Computed values

DFT (r2SCAN) predicts that fluorite-type In2Au has a phonon-limited resistivity along the most conductive direction at 300 K of 7.82 micro-ohm cm, a resistivity anisotropy ρ_max/ρ_min of 1.00, a phonon-limited resistivity at 77 K from the Ziman formula (r2SCAN) of 1.68 micro-ohm cm, a phonon-limited (1/ρ)(dρ/dT) at T = 300 K from r2SCAN of 0.343 % per K, a r2SCAN Drude scattering time τ at 300 K of 11.0 fs and a plasma energy ħω_p (r2SCAN) of 7.55 eV.
DFT-PBEsol gives Mn2TiB4 in #71 a phonon-limited resistivity along the most conductive direction at 300 K of 14.73 micro-ohm cm, an average phonon-limited current spin polarization of 25 %, a magnitude of the mean phonon-limited current spin polarization of 25 % and a largest phonon-limited transport spin polarisation along any direction of 40 %.
DFT-PBEsol gives beta-AgMgSb a phonon-limited resistivity along the most conductive direction at 300 K of 48.09 micro-ohm cm, a resistivity anisotropy ρ_max/ρ_min of 1.29, an electron-phonon resistivity at 77 K in the Ziman approximation of 11.26 micro-ohm cm, a phonon-limited (1/ρ)(dρ/dT) at T = 300 K of 0.34 % per K, a τ_Drude(300 K) of 14.3 fs and a ħω_p (PBEsol) of 2.57 eV.
DFT-PBEsol predicts that Ni2CaSi2 in #139 has a phonon-limited resistivity along the most conductive direction at 300 K of 11.74 micro-ohm cm, a resistivity anisotropy ρ_max/ρ_min of 1.11, an electron-phonon resistivity at 77 K in the Ziman approximation of 1.69 micro-ohm cm, a phonon-limited (1/ρ)(dρ/dT) at T = 300 K of 0.381 % per K, a τ_Drude(300 K) of 13.2 fs and a ħω_p (PBEsol) of 5.42 eV.